{"compound": "Mg2IrAu", "space_group": "Fm-3m", "method": "r2SCAN", "calculated VBM–CBM gap [eV]": 0.00}
{"compound": "Au2Cu3Ag3S4", "space_group": "#166", "method": "r2SCANh", "calculated VBM–CBM gap [eV]": 1.16}